Ba2FeO6Zr (Fm-3m); MACE-MPA-0 (machine-learned potential); longitudinal wave speed cL in a polycrystal 5.376 km/s; transverse wave speed cT in a polycrystalline solid 2.692 km/s; Debye temperature from elastic constants 370.7 K
AlNb6P (Pm-3); PET-OMAD-S (machine-learned potential); longitudinal wave speed cL in a polycrystal 5.555 km/s; transverse wave speed cT in a polycrystalline solid 2.883 km/s; Debye temperature from elastic constants 378.7 K